First-principles data

We ran r²SCAN on r²SCAN+rVV10 geometries on a surface N atom (bonded to 2 Si, and to C of the adsorbate; 0.3 Å below the adsorbate-free surface's top heavy atom; one of 2 alike) beside intact adsorbed Mo(CO)6 on bare β-Si3N4(0001) (coverage 0.67 per nm²) (remark: the surface is metastable, as it has a lower form; at best metastable, as a reacted form is lower) and found that its Bader charge of N (ground state) is -1.91 e, its Bader charge of N (with the core hole, counting its charge) is -1.54 e and its range of the initial-state N 1s shifts over the like atoms (highest less lowest) is 0.15 eV.
When an N atom (bonded to 2 C and Zr, and to Ta of the surface; N-C 1.47 Å, N-Zr 2.40 Å, N-surface Ta 2.31 Å; one of 2 alike) of intact adsorbed ZrCp(NMe2)3 on bare cubic TaN(100), distorted (coverage 0.65 per nm²) is calculated with r²SCAN on r²SCAN+rVV10 geometries (remark: the thin slab distorts; the surface is metastable, as it has a lower form), the Bader charge of N (ground state) is -1.26 e, the Bader charge of N (with the core hole, counting its charge) is -1.20 e and the adsorbate's gain of Bader electrons with the core hole (which overstates the charge transfer) is 0.66.
When the hafnium-calcium pair (Hf(Al)–Ca(Al)) in wurtzite aluminum nitride (in the q = 0 charge state) is calculated with DFT-r2SCAN, the Bader charge of N (one atom 1.3 Å from the defect's centre) is -2.05 e, the Bader charge of N (one atom 2.1 Å from the defect's centre) is -2.21 e, the Bader charge of N (mean over 2 atoms 2.7 Å from the defect's centre) is -2.31 e, the Bader charge of N (one atom 3.1 Å from the defect's centre) is -2.19 e, the Bader charge of N (one atom 3.2 Å from the defect's centre) is -2.19 e and the Bader charge of N (one atom 3.7 Å from the defect's centre) is -2.32 e.
When an N atom (bonded to 2 C and Hf, and to La of the surface; one of 3 alike) of intact adsorbed Hf(NMe2)4 on bare hexagonal La2O3(0001) (coverage 0.83 per nm²) is calculated with r²SCAN on r²SCAN+rVV10 geometries (remark: a little less sure, as it converged slowly), the Bader charge of N (with the core hole, counting its charge) is -1.21 e and the adsorbate's gain of Bader electrons with the core hole (which overstates the charge transfer) is 0.16.
When an N atom (bonded to 2 N, and to Ti of the surface) of intact adsorbed benzotriazole on surface-hydroxylated anatase TiO₂(001) (4.7 OH_t/nm²) (adsorption density 0.78 nm⁻²) is calculated with r²SCAN on r²SCAN+rVV10 geometries (remark: the real surface's full reconstruction is left out), the Bader charge of N (ground state) is -0.16 e, the Bader charge of N (with the core hole, counting its charge) is -0.43 e and the adsorbate's gain of Bader electrons with the core hole (which overstates the charge transfer) is 0.14.
We ran r²SCAN on r²SCAN+rVV10 geometries on an N atom (bonded to H and 2 C, and to Ga of the surface; donating an H bond to N) of intact adsorbed HNMe2 on pristine GaN (101̄0) facet (adsorption density 1.01 nm⁻²) and found that its Bader charge of N (ground state) is -1.23 e, its Bader charge of N (with the core hole, counting its charge) is -1.24 e and its adsorbate's gain of Bader electrons with the core hole (which overstates the charge transfer) is 0.27.
When the silicon-boron pair (Si(B)–B(N)) in h-boron nitride (P6₃/mmc) (at the measured lattice, charge +1, atom: N with 2 B at 1.45 to 1.46 Å and 1 Si at 1.70 Å, 1.6 Å from the defect) is calculated with DFT-r2SCAN, the Bader charge of N (ground state) is -2.23 e and the change in the Bader charge of N (from the perfect crystal) is -0.01 e.
When an N atom (bonded to 2 C, and to In of the surface) of intact adsorbed pyridine on pristine InP (110) facet (adsorption density 0.68 nm⁻²) is calculated with r²SCAN on r²SCAN+rVV10 geometries (remark: less sure, as electrons probably drifted into a level that the hole pulls down), the Bader charge of N (with the core hole, counting its charge) is -1.24 e and the adsorbate's gain of Bader electrons with the core hole (which overstates the charge transfer) is 0.42.
When an N atom (in a molecule with no bond to the surface; bonded to 2 C and Ta; N-C 1.44 to 1.45 Å, N-Ta 2.04 Å; one of 4 alike) of intact adsorbed Ta(NMe2)5 on pristine NiAl (110) facet (adsorption density 1.08 nm⁻²) is calculated with r²SCAN on r²SCAN+rVV10 geometries, the Bader charge of N (ground state) is -1.27 e and the range of the initial-state N 1s shifts over the like atoms (highest less lowest) is 0.18 eV.
When an N atom (in C2H6N; bonded to 2 C, and to Ti of the surface) of the adsorbed product of the step Sn(NMe2)4 → Sn(NMe2)3* + NMe2* on pristine TiN (100) facet (adsorption density 0.86 nm⁻²) is calculated with r²SCAN on r²SCAN+rVV10 geometries (remark: the product may have lower forms; the hole is probably overscreened in this small cell), the Bader charge of N (with the core hole, counting its charge) is -1.19 e and the adsorbate's gain of Bader electrons with the core hole (which overstates the charge transfer) is 0.52.
We ran r²SCAN on r²SCAN+rVV10 geometries on an N atom (in C3H10NSi; bonded to H and Si, and to Si of the surface) of reacted SiMe3(NHSiMe3) (split into C3H9Si (on Si) and C3H10NSi (on Si)) on NiSi(010) (clean surface, Pnma indexing, b = shortest axis) (adsorption density 0.44 nm⁻²) (remark: the thin slab distorts; the surface is metastable, as it has a lower form; other products may be lower) and found that its Bader charge of N (ground state) is -1.95 e, its Bader charge of N (with the core hole, counting its charge) is -1.57 e and its adsorbate's gain of Bader electrons with the core hole (which overstates the charge transfer) is 0.44.
We ran r²SCAN on r²SCAN+rVV10 geometries on an N atom (bonded to 2 C and Zr; accepting an H bond from N; one of 4 alike) of intact adsorbed Zr(NMe2)4 on Si(100)-(2×1), with one NH2 and one H on each dimer, and every NH2 on the same side of the row (coverage 0.85 per nm²) and found that its Bader charge of N (ground state) is -1.28 e, its Bader charge of N (with the core hole, counting its charge) is -1.22 e, its adsorbate's gain of Bader electrons with the core hole (which overstates the charge transfer) is 0.11 and its range of the initial-state N 1s shifts over the like atoms (highest less lowest) is 0.49 eV.
We ran r²SCAN on r²SCAN+rVV10 geometries on an N atom (bonded to 2 C and Hf; one of 2 alike) of intact adsorbed HfCp(NMe2)3 on pristine GaAs (110) facet (adsorption density 0.74 nm⁻²) and found that its Bader charge of N (ground state) is -1.28 e, its Bader charge of N (with the core hole, counting its charge) is -1.20 e, its adsorbate's gain of Bader electrons with the core hole (which overstates the charge transfer) is 0.18 and its range of the initial-state N 1s shifts over the like atoms (highest less lowest) is 0.17 eV.
When an N atom (bonded to 2 C and Ti; one of 2 alike) of intact adsorbed Ti(NMe2)4 on clean m-ZrO₂(1̄11) (adsorption density 0.75 nm⁻²) is calculated with r²SCAN on r²SCAN+rVV10 geometries, the Bader charge of N (ground state) is -1.22 e, the Bader charge of N (with the core hole, counting its charge) is -1.18 e, the adsorbate's gain of Bader electrons with the core hole (which overstates the charge transfer) is 0.22 and the range of the initial-state N 1s shifts over the like atoms (highest less lowest) is 0.27 eV.
We ran DFT-r2SCAN on the copper-nitrogen pair (Cuᵢ–N(O)) in monoclinic hafnia (P2₁/c) (charge 0, on the O site with 4 Hf at 2.14 to 2.25 Å, atom: N with 1 Cu at 1.92 Å and 4 Hf at 2.16 to 2.27 Å, part of the defect) and found that its Bader charge of N (ground state) is -1.66 e.
When the silicon-nitrogen pair (Si(Ga)–N(P)) in zinc-blende gallium(III) phosphide (F4̄3m) (charge -1, atom: N with 1 Si at 1.72 Å and 2 Ga at 1.95 Å, part of the defect) is calculated with DFT-r2SCAN, the Bader charge of N (ground state) is -1.74 e.
When an N atom (bonded to 2 C and Sn, and to Ge of the surface; one of 2 alike) of intact adsorbed Sn(NMe2)4 on bare Ge(100) in the p(2×2) buckled-dimer reconstruction (adsorption density 0.78 nm⁻²) is calculated with r²SCAN on r²SCAN+rVV10 geometries (remark: at best metastable, as a reacted form is lower), the Bader charge of N (ground state) is -1.25 e.